DFT results

When orthorhombic Fe2PdB (space group Cmcm, orthorhombic) is calculated with PBEsol+DMFT, the largest lasting magnetic moment of any d shell in the paramagnetic regime is 1.404 μ_B, the maximum equal-time d-shell moment is 2.175 μ_B and the mass enhancement factor is 3.156.